DFT results

crystal  symmetry  method  result
NaPuVBr6  P-31c  r²SCAN+U  mean Bader charge (Na) 0.89 e; mean Bader charge (Pu) 1.96 e; mean Bader charge (V) 1.37 e; mean Bader charge (Br) -0.70 e
Tl2CdSiSe4  I-42m  r²SCAN+rVV10 shifted to the HSE06 gap  calculated onset above band gap 0.81 eV; onset of direct absorption at 10 per μm 2.59 eV; direct absorption at 589 nm 1.7 per μm; efficiency of an ideal solar cell 0.5 μm thick by direct absorption 12.8 %